La₂MgGe₃Si₃ (#38) (on the lattice of La2AgGe3Si3) was studied in PBEsol, where its mean distance to the closest neighbouring atom equals 2.582 angstrom and its Mg-site bond length averaged over the 5 nearest neighbours equals 2.574 angstrom. ordered BiSbSe₁.₅Te₁.₅ (#8) (+2.25% shear strain between [001] and [010]) was studied in PBE+D3(BJ), where its mean distance to the closest neighbouring atom equals 2.897 angstrom, its d_min(Bi–first shell) equals 2.915 angstrom and its longest Bi–X distance (X = first-shell neighbor) equals 3.164 angstrom.